Computed values

1. Co3Pt2Al (space group P4/mmm, No. 123), (101)-oriented surface, 10.4 Å film: HSE work function 4.46 eV
2. Pt2Cu (space group I4/mmm), (001) surface, 11.2 Å film: GGA-PBEsol work function 5.80 eV